Simulation summary

## Tm3Au3Sb4 in I-43d
HSE06 results
mean atomic volume: 23.5 Å^3/atom

## MgAl2SiN4 in I-42m
Boltzmann equation in r2SCAN+rVV10 results
Wigner coherence term as a fraction of the total lattice thermal conductivity at 300 K (r2SCAN, Boltzmann transport): 0.16 %
κ_L anisotropy (max/min) at 300 K from the r²SCAN phonon BTE: 1.06
300 K lattice thermal conductivity (LTC) in the lowest-κ direction from r2SCAN Boltzmann transport calculations: 120.78 W/m-K
average phonon broadening relative to mode frequency at 300 K from the BTE with the r2SCAN functional: 0.22 %
BTE-calculated mean phonon thermal conductivity κ_ph at 300 K using the r²SCAN functional: 125.47 W/m-K